DFT results

Compound  Space group  Case  Theory  Result
HfGeSe4  I41/a, #88  uniaxial [100] strain of +2.4%, laterally clamped  r2SCAN meta-GGA  mean NN distance 2.503 Å; minimum distance from Hf to its nearest neighbors 2.723 Å; maximum distance from Hf to its first-shell neighbors 2.921 Å
Sc4Zn3Mg  R-3m  on the lattice of Sc4Zn3Al  r2SCAN meta-GGA  mean NN distance 2.818 Å; average distance from the Mg site to its 14 nearest neighbors 3.090 Å
W2IrNi  P4/mmm  on the lattice of W2IrRh  r2SCAN meta-GGA  mean NN distance 2.727 Å; average distance from the Ni site to its 12 nearest neighbors 2.730 Å
Ba2AuAs  Fm-3m  on the lattice of Ba2AuSb  HSE06 hybrid DFT  mean NN distance 3.584 Å; average distance from the As site to its 8 nearest neighbors 3.584 Å
GaGeO3  P-31m, #162  lattice fixed to that of GaSiO3  r2SCAN meta-GGA  mean NN distance 1.843 Å; average distance from the Ge site to its 6 nearest neighbors 1.839 Å
Mg2Ga3AlO8  R3m  -2.25% biaxial strain in the (0001) plane, other dimensions held  r2SCAN meta-GGA  mean NN distance 1.873 Å; minimum distance from O to its nearest neighbors 1.796 Å; maximum distance from O to its first-shell neighbors 2.042 Å
tantalum arsenide  I41md, #109  shear strain of +3% between the [001] and [110] directions  r2SCAN meta-GGA  mean NN distance 2.597 Å; minimum distance from Ta to its nearest neighbors 2.597 Å; maximum distance from Ta to its first-shell neighbors 2.627 Å
Zr2AuAg  P4/mmm, #123  lattice fixed to that of Zr2AuZn  GGA-PBEsol  mean NN distance 2.909 Å; average distance from the Ag site to its 12 nearest neighbors 2.982 Å